PET-MAD run on Ta3Ni2SiC (Fd-3m), temperature: 1600 finished: linear thermal expansivity α averaged over 300–1600 K in MD with a foundation potential = 8.6 ppm/K, difference between the highest and lowest axial thermal expansion coefficients over 300–1600 K from molecular dynamics with a universal machine-learning potential = 0.0 ppm/K
DFT (PBE) run on AgF4 (R-3) finished: formation enthalpy = -0.78 eV atom⁻¹
r2SCAN meta-GGA run on KCdP (P-6m2) finished: shear modulus G = 20 GPa, modulus of elasticity in tension = 50 GPa
r2SCAN meta-GGA run on ScMgSi (Pnma) finished: net magnetic moment μ = 0.10 Bohr magnetons per atom
r2SCAN+rVV10 run on SiF4 (P42/nmc) finished: D_calc = 2.63 g cm⁻³, cohesive energy of the solid = 5.07 eV atom⁻¹; vs experiment: SiF4 (phase not stated): density = 2.133 g/cm³ (90 K)
r2SCAN+U run on Ca2UMoO6 (P21/c) finished: net magnetic moment μ = 0.40 Bohr magnetons per atom
r2SCAN meta-GGA run on Lu2Pt2Pb (P42/mnm) finished: formation enthalpy = -1.11 eV atom⁻¹
HSE06 hybrid DFT run on K3BSe3 (R3m) finished: calculated Eg (direct) = 3.39 eV, D_calc = 2.43 g cm⁻³, energy above the lowest-energy combination of other phases = 77 meV/atom
PBEsol+DMFT at 600 K run on rutile-type FeF2, double counting: following, kelvin: 600 finished: percentage of magnetic-ion-derived states at the poorer edge of the DMFT gap Eg, reported as 0 if Eg is zero or set by a wide band = 0.0 %
r2SCAN+D4 run on HgC2H6 (Pnnm) finished: volume = 10.9 Å³/atom
DFT (PBE) run on LiTaOsSi (F-43m) finished: volume = 14.0 Å³/atom
HSEsol run on NaAlSiS4 (I-4) finished: calculated energy band gap = 5.05 eV
r2SCAN meta-GGA run on BaLaFe7Co (P-3m1) finished: formation enthalpy = 0.02 eV atom⁻¹
HSE06 hybrid DFT run on Cs2SrPbSn3 (Pmn21) finished: calculated Eg (direct) = 1.08 eV
DD-RSH-CAM with spin-orbit coupling run on K2HgSnTe4 (I-42m) finished: calculated lowest direct band-to-band transition energy minus band gap in DD-RSH-CAM = 0.36 eV
DFT (PBE) run on SrPb (P4/mmm) finished: net magnetic moment μ = 0.00 Bohr magnetons per atom
r2SCAN+rVV10 run on MgS4 (C2) finished: formation enthalpy = -0.53 eV atom⁻¹
r2SCAN meta-GGA run on Ca5Pt3Au2 (Cmcm) finished: formation enthalpy = -0.94 eV atom⁻¹
r2SCAN meta-GGA run on ZrCoB4 (Cmmm), spin polarisation off finished: D_calc = 6.15 g cm⁻³, cohesive energy of the solid = 6.50 eV atom⁻¹, total density of states (TDOS) at EF = 0.41 per eV per atom
r2SCAN meta-GGA run on EuNbB4 (Cmmm) finished: formation enthalpy = -0.46 eV atom⁻¹
r2SCAN+U run on Na5Mn6Pd12O36 (Cm) (remark: the magnetic order is undecided) finished: net magnetic moment μ = 0.12 Bohr magnetons per atom
r2SCAN+D4 run on Te2Cl (Fmmm) finished: volume = 31.2 Å³/atom
r2SCAN+U run on Na4FeO2F3 (R-3m) finished: formation enthalpy = -2.48 eV atom⁻¹
HSE06 hybrid DFT run on SrI2 (Pnma) finished: calculated Eg (direct) = 4.78 eV